DFT results

When InWO<sub>4</sub> (space group C2/m, no. 12) is calculated with PBEsol, the bulk modulus K is 206 GPa.